orthorhombic Na2CuSb [Cmcm] / r2SCAN+rVV10, averaged at 300 K / average hole effective mass: 0.58 mₑ
chalcopyrite silver gallium telluride / r2SCAN+rVV10, averaged at 300 K / average hole effective mass: 0.39 mₑ
LaIn3O6 [R-3] / r2SCAN, averaged at 300 K / average hole effective mass: 4.86 mₑ
monoclinic potassium bismuth sulfide [C2/c] / r2SCAN+rVV10, averaged at 300 K / average hole effective mass: 1.25 mₑ